First-principles data

Compound & Symmetry & Case & Method & Remark & Result \\
\hline
amorphous In-Ga-Zn-O (In:Ga:Zn = 3:2:1) & - & Ga atom (neighbours O at 1.82, 1.87 and 1.90 Å; H at 1.65 Å; nearest metal In at 3.23 Å; 1.65 Å from the defect) at an O vacancy holding two H (charge +2; as one H on metal and a hydroxyl; the missing O was bonded to 2 In, 1 Ga and 1 Zn; nearest metals Zn at 1.8 Å, Ga at 1.9 Å, In at 2.8 Å, In at 2.8 Å and In at 3.2 Å) & LAK ΔSCF on r2SCAN geometries & not checked against measurements; a learned potential made the glass; without the cell's charged background, about 0.2 eV higher per unit of positive charge & Ga 2p core-level shift (CLS) from the mean Ga binding energy in the pristine film 0.32 eV \\
diffusion of Ta along the Σ9 (221)[1-10] symmetric tilt grain boundary of fcc Rh & - & - & PBEsol & the same calculation in r2SCAN missed its lab check & diffusion barrier of the Ta_RhV_Rh pair along [1-10] 1.41 eV; diffusion barrier of the Ta_RhV_Rh pair along [11-4] 1.55 eV; barrier to tantalum migration by an interstitial or interstitialcy mechanism along [1-10] 1.14 eV; barrier to tantalum migration by an interstitial or interstitialcy mechanism along [11-4] 1.59 eV \\
gaseous AlMe2(AsH3) & - & name: (arsine)dimethylaluminium & G0W0@ωB97X-D3(BJ)//ωB97X-D3(BJ) & not checked against measurements & vertical ionization energy from occupied level 7 (counted from the HOMO, degenerate levels as one) 13.4 eV; vertical ionization energy from occupied level 8 (counted from the HOMO, degenerate levels as one) 13.5 eV; vertical ionization energy from occupied level 9 (counted from the HOMO, degenerate levels as one) 13.5 eV; vertical ionization energy from occupied level 10 (counted from the HOMO, degenerate levels as one) 13.6 eV; vertical ionization energy from occupied level 11 (counted from the HOMO, degenerate levels as one) 14.0 eV; vertical ionization energy from occupied level 12 (counted from the HOMO, degenerate levels as one) 21.3 eV \\
reaction Ni(acac)2* → Ni(CH3C(O)CHC(CH2)O)(acac)* + H* on Ni/Si-terminated NiSi(111) precovered with 2.6 H per nm² & - & 1.54 nm² cell, acac: acetylacetonate & harmonic transition-state theory on RPBE//rev-vdW-DF2 & may be too fast, as any rise to the separated fragments isn't counted; the reactant is unbound in this method, so this means little & log10 kf(200 °C) in s⁻¹ -3.8; log10 kf(300 °C) in s⁻¹ -1.1; log10 kf(400 °C) in s⁻¹ 0.8 \\
InAl3As4 & P-43m & Ge on Al's site, an ordered alloy & DD-RSH-CAM & this method missed its lab check on levels & emission linewidth at 300 K for hole capture by the 0 charge state 0.26 eV \\
Pt(111) surface, no adsorbates or surface termination groups & - & reaction Pt(MeCp)Me3 → C9H15Pt* + H* (dissociative adsorption), surface cell area 1.07 nm² & transition-state theory on rev-vdW-DF2//r2SCAN+rVV10 & r2SCAN+rVV10 missed its lab check on barriers; a more strongly bound state lies off this path; its electronic state is in doubt & base-10 logarithm of the rate constant (s⁻¹) at 100 °C, with the adsorbed state as the initial state 3.8; base-10 logarithm of the rate constant (s⁻¹) at 200 °C, with the adsorbed state as the initial state 5.7; base-10 logarithm of the rate constant (s⁻¹) at 300 °C, with the adsorbed state as the initial state 6.9; base-10 logarithm of the rate constant (s⁻¹) at 400 °C, with the adsorbed state as the initial state 7.8 \\
cubic InP & No. 216 & Ga atom occupying a P lattice site (GaP), most favourable atomic arrangement for each defect charge & HSE06 & - & lowest principal elastic dipole moment at charge -1 and EF = Ev (positive sign: defect expands the lattice) 0.7 eV; middle principal elastic dipole moment at charge -1, Fermi level at VBM (sign convention: positive expands the crystal) 6.4 eV; maximum principal elastic dipole, charge -1, EF − E_VBM = 0 (positive for expansion) 6.4 eV \\
amorphous In-Ga-Zn-O (In:Ga:Zn = 1:4:1) & - & In atom (bonded to 5 O; 2.97 Å from the defect) at interstitial H (charge -1; as a hydroxyl; nearest metals Ga at 2.4 Å, Ga at 2.7 Å, In at 2.8 Å, In at 3.0 Å and Ga at 3.1 Å) & r2SCAN & such values missed their lab check, which had only other elements; a learned potential made the glass; metals trap two of the electrons, and in HSE06 such forms are almost never as stable as charge +1; the sign means little, as η is near 1 & ¹¹⁵In quadrupole coupling C_Q (eQV_zz/h) 138 MHz; EFG asymmetry parameter η 0.95 \\
Ru & P63/mmc & ordered alloy with Ca on 1 of 16 Ru sites, neutral Ru15Ca cell of symmetry P-6m2, in tension along [0001], other stresses relaxed & PBEsol & - & tensile stress (true) at 1% extension 4.32 GPa; tensile stress (true) at 2.5% extension 10.3 GPa; tensile stress (true) at 5% extension 18.5 GPa; tensile stress (true) at 7.5% extension 24.5 GPa; tensile stress (true) at 10% extension 28.0 GPa; tensile stress (true) at 12.5% extension 30.0 GPa \\
monoclinic HfO2 & P21/c & F on O's site next to Sr on Hf's site, charge -1, on the O site with 3 Hf at 2.04 to 2.14 Å & r2SCAN & - & Bader charge of one O atom 2.3 Å from the defect center -1.35 e; Bader charge of one O atom 2.4 Å from the defect center -1.29 e; Bader charge of one O atom 2.5 Å from the defect center -1.29 e; Bader charge of one Hf atom 2.7 Å from the defect center 2.65 e; Bader charge of one O atom 2.8 Å from the defect center -1.35 e; Bader charge of one O atom 3.0 Å from the defect center -1.34 e \\
F-terminated Si0.5Ge0.5(100)-(2×1) with one F per dimer atom & - & etch step (*Ge)(*Si)SiF2 + F2(g) → (*Ge)SiF3 + *SiF (F2 breaking the Si-Si back bond; once the site has reacted with 1 F2), Si site (starting bonds F 1.59, F 1.59, Si 2.34, Ge 2.38 Å) whose 2.34 Å bond is broken, cell area 1.22 nm² & HSE06-D3(BJ)//r2SCAN+rVV10 & not checked against measurements; one random arrangement of the alloy & energy change on adsorption of the intact reactant (negative if bound) -0.01 eV; ΔE (separated reactants → product) -7.31 eV; reaction energy at the most favourable site found (product relative to separated reactants) -7.55 eV \\
4H-SiC & No. 186 & interstitial Ru atom (Ru(i)), total magnetic moment 1 μB for q = +1 and 0 μB for q = 0, metastable configuration at q = 0 & DD-r2SCAN + one-dimensional multiphonon theory with HSE06 coupling & one charge is never the lowest (negative U); a lower electronic state was found; near or past the s-wave limit, so it only shows fast capture; such values missed their lab check badly, and real capture can be far faster & direct multiphonon electron capture cross-section at 300 K, charge state +1 4.1e-14 cm² \\